Calculated properties

| Compound | Space group | System | Functional | Remark | Result |
|---|---|---|---|---|---|
| F on O's site in amorphous Ga2O3 | - | at an O site originally bonded to Ga at 1.86 Å, Ga at 1.86 Å, Ga at 1.91 Å, Fermi level at the conduction band minimum, against ½F2 and ½O2 | HSE06 (relaxed in HSE06) | a learned potential made the glass; not checked against measurements; one site in one model | formation energy (charge +1) 0.90 eV |
| gaseous AlCl(SMe)⁺ | - | cation of: chloro(methanethiolato)aluminium | ωB97M-V//ωB97X-D3(BJ) | - | ground-state spin multiplicity 1 |
| SF6 adsorbed on Si(100)-(2×1), with one H on each dimer atom | - | coverage 0.85 per nm², reacted: split into SF4 (unbound) and 2 × F (on Si), 2 S-F bonds opened | ωB97M-V//r2SCAN+rVV10 | not checked against measurements; other products may be lower | reactive adsorption energy from the gas (negative if exothermic) -3.96 eV |
| cyclo[C(C)CHCHCHCH]* on Ru(0001) | - | - | r2SCAN+rVV10//rev-vdW-DF2 | the same calculation in rev-vdW-DF2 missed its lab check | formation energy (against CH4(g) and H2(g)) 5.81 eV |
| amorphous form of In2O3 | - | H atom (of a hydroxyl; nearest O at 0.978 and 2.22 Å; its O has In at 2.27 Å (which has 6 O), In at 2.33 Å (6 O)) at interstitial H (charge +1; as a hydroxyl; nearest metals In at 2.6 Å, In at 2.8 Å, In at 2.9 Å, In at 3.2 Å and In at 3.3 Å) | LAK on r2SCAN geometries | such values missed their lab check, which had only other elements; a learned potential made the glass | quadrupole coupling C_Q of ²H 0.266 MHz; field-gradient asymmetry η 0.04 |
| In-Ga-Zn oxide (amorphous, 3:1:2 metal atomic ratio) | - | In atom (neighbours O at 2.05, 2.14, 2.15, 2.15 and 2.31 Å; nearest metal In at 3.20 Å; 2.2 Å from the defect) at an O vacancy (charge +1; the missing O was bonded to 3 In; nearest metals In at 2.0 Å, In at 2.0 Å, In at 2.2 Å, Ga at 3.5 Å and Zn at 3.7 Å) | HSE06 on r2SCAN geometries | not checked against measurements; a learned potential made the glass; this method's Ga and In couplings were 30 to 70% too small in two measured radicals; the isotropic part lacks core polarization; this form is never the stable one in HSE06 | isotropic ¹¹⁵In hyperfine coupling 402 MHz; principal ¹¹⁵In hyperfine value (smallest in size) 385 MHz; principal ¹¹⁵In hyperfine value (middle in size) 387 MHz; principal ¹¹⁵In hyperfine value (largest in size) 435 MHz |
| oxygen vacancy (V_O) in amorphous indium gallium zinc oxide with In:Ga:Zn = 2:3:1 | - | mean value over the sites | r²SCAN | a learned potential made the glass; probably too shallow; leaves out levels buried in the valence band, so may be too shallow; some of its traps are shallow in r2SCAN, and may ionise in a larger cell | filled Kohn-Sham defect level relative to the conduction band minimum (charge 0) -0.91 eV |
| aqueous conversion of [Cu(CH4N2O)(H2O)2]⁺ (distorted T-shaped, singlet, ligand bound by 1 carbonyl O) to [Cu(CH4N2O)(H2O)3]⁺ (tetrahedral, singlet, ligand bound by 1 amide N) | - | balanced by liquid water; ligand, in any protonation state: urea | PBE0-D3(BJ)/SMD//B3LYP-D4 with no outer waters | not checked against measurements | standard Gibbs energy change at 25 °C 17.7 kJ/mol |
| rutile TiO2 with 1 Gd for Ti and 1 Ta for Ti in 8 formula units | - | lowest arrangement found, stress-free, space group Cm, the ideal rutile cell's axes a ≤ b | PBEsol | not checked against measurements; its symmetry isn't settled | lattice constant a 4.723 Å; lattice constant b 4.723 Å; lattice constant c 3.035 Å; volume per formula unit 33.82 Å³; largest deviation of a cell angle from 90° 2.6 degrees |
| reaction AlCpI* → Al(Cp)* + I* on Al-terminated Al3Ti(110) | - | - | rev-vdW-DF2 | this method puts whole depositions too far uphill | reaction energy (each species adsorbed separately) 0.11 eV |
| polar orthorhombic (Pca21) ZrO2 with Lu on 3.12% of the cation sites and Ta on 3.12% of the cation sites | - | stress-free, Zr30LuTaO64 SQS supercell, one configuration | HSE06 | not checked against measurements | calculated band gap (counting any defect levels) 5.3 eV |
| decomposition of chemisorbed or physisorbed SiH2N(CH3)2 to surface-bound SiHN(CH3)2 and H on Co/Si-terminated CoSi(100) | - | - | r2SCAN+rVV10//rev-vdW-DF2 | not checked against measurements; the slab's lower magnetic state isn't used | reaction energy (each species adsorbed separately) 0.36 eV |
| ScCu2Si2 | I4/mmm | (110) top surface, current along [1-10], single crystal with fully diffuse surfaces | r2SCAN + a Boltzmann size-effect model | not checked against measurements; its bulk resistivity comes from a calculation that missed its lab check | thin-film resistivity at 295 K (5 nm thick) 23.0 μΩ cm; thin-film resistivity at 295 K (10 nm thick) 16.4 μΩ cm; thin-film resistivity at 295 K (20 nm thick) 12.8 μΩ cm |
| oxygen vacancy (V_O) in amorphous indium gallium zinc oxide with In:Ga:Zn = 2:1:3 | - | 162-atom model no. 1, E_F = E_CBM, chemical potential from ½O2 | HISS | a learned potential made the glass; not checked against measurements; corrected for the glass's own relaxation | lowest formation energy plus long-range migration barrier (charge +2) 3.59 eV |
| hydrogen interstitial (H_i) in a-In-Ga-Zn-O with In:Ga:Zn = 1:4:1 | - | 174-atom model no. 3, E_F = E_CBM, chemical potential from ½H2 | DD-PBE0 | a learned potential made the glass; not checked against measurements; includes a lasting rearrangement of the glass | formation energy at the most stable site (charge -1, as a hydroxyl beside two trapped electrons) -0.49 eV |
| elementary step SiHBr* + * → SiH* + Br* on W(110) | - | - | rev-vdW-DF2 | this method missed its lab check | activation barrier from the adsorbed reactant 0.25 eV |
| sublimation Cu4(C3H5O2)4(s) → Cu4(C3H5O2)4(g) (C3H5O2 has SMILES CCC(=O)[O-]) | - | ordered model of a disordered molecular solid, P-1 symmetry, primitive-cell Z = 2 | rev-vdW-DF2 | this method missed its lab check on differences between like compounds; the crystal's bond lengths may be wrong, to judge by measurements; this functional's sublimation energies depend on the pseudopotentials | static sublimation energy (no vibrations) 172.7 kJ/mol; sublimation enthalpy at 298 K (estimated as the static energy minus 2RT) 167.7 kJ/mol; energy to separate the crystal into unrelaxed molecules 188.5 kJ/mol; energy change of a free molecule on relaxing from its shape in the crystal -15.9 kJ/mol |
| a-InGaZnO4 obtained at a quenching rate of 3 K ps⁻¹ | - | O atom (bonded to 3 In and 1 Zn; 3.80 Å from the defect) at an O vacancy holding one H (charge -1; as H on metal; the missing O was bonded to 2 In and 1 Ga; nearest metals Ga at 1.7 Å, In at 1.8 Å, In at 2.2 Å, Ga at 3.3 Å and Zn at 3.5 Å) | LAK on r2SCAN geometries | such values missed their lab check; a learned potential made the glass; it may ionize in a larger cell; metals trap two of the electrons, and in HSE06 such forms are almost never as stable as charge +1 | quadrupole coupling C_Q of ¹⁷O -1.66 MHz |
| gas-phase reaction Hf(MeCp)(NMe2)3 → Hf(MeCp)H(NMe2)2 + MeN=CH2 | - | - | transition-state theory on ωB97M(2)//PBE0-D3(BJ) | not checked against measurements | log10 of the high-pressure rate constant in s⁻¹ (200 °C) -9.1; log10 of the high-pressure rate constant in s⁻¹ (300 °C) -5.3; log10 of the high-pressure rate constant in s⁻¹ (400 °C) -2.6 |
| GaN | - | gold-for-gallium substitution (Au(Ga)), isotropic average, defect density 1e20 cm-3, +1 charge state, 3 unpaired spins, electron-phonon scattering not included | HSE06 (partly with r2SCAN force constants) + T-matrix and Boltzmann transport | the same calculation in r2SCAN missed its lab check on dopants that give free carriers; the defect's scattering is probably a little low; leaves out scattering by the defect's spin or reorientation; from a small supercell, whose images affect the defect strongly | lattice thermal conductivity at 200 K 120 W/(m K); lattice thermal conductivity at 400 K 72.4 W/(m K); lattice thermal conductivity at 600 K 54.1 W/(m K) |
| α-cristobalite SiO2(101) with 4.9 single silanols per nm² | - | Cl atom (in Cl3H2MoN; bonded to Mo; one of 2 alike) of the adsorbed product of the step O-MoCl4* + NH3 → O-MoCl3(NH2)* + HCl (earlier: MoCl5 binds at O-H and loses Cl as HCl), coverage 0.61 per nm² | r2SCAN ΔSCF on r2SCAN+rVV10 geometries | its lab check passed, but had no case like this; the product may have lower forms | core-level Cl 2p3/2 binding energy (from the vacuum level of the adsorbate-free surface, calibrated to one measured line) 205.11 eV |
| Si2N2O | Cmc2_1 | copper-for-silicon substitution (Cu(Si)), charge -2, spin 1/2, about C1 symmetry, nucleus: Si with 1 O at 1.63 Å and 3 N at 1.65 to 1.74 Å, 2.98 Å from the atom with the most spin | HSE06 | the isotropic part lacks core polarization | principal ²⁹Si hyperfine value (smallest in size) 4.74 MHz; principal ²⁹Si hyperfine value (middle in size) 5.18 MHz; principal ²⁹Si hyperfine value (largest in size) 6.36 MHz |
| equilibrium [CoCl3(H2O)3](aq) + Cl⁻(aq) ⇌ [CoCl4(H2O)2]⁻(aq) + H2O | - | - | PBE0-D3(BJ)/SMD//B3LYP-D4 with no outer waters | the same calculation in ωB97M-V/SMD missed its lab check; the method's mean absolute error on like measurements is 8.8 log units; a closed shell was kept, though an open one is lower; a structure keeps a stray imaginary mode | log10 of the binding constant at 25 °C 4.7 |
| SiH3 adsorbed on bare Mo(110) | - | coverage 0.89 per nm², intact | vdW-DF2 | the same calculation in r2SCAN+rVV10 missed its lab check; at best metastable, as a reacted form is lower in r2SCAN+rVV10 | adsorption energy (negative if bound) -2.82 eV |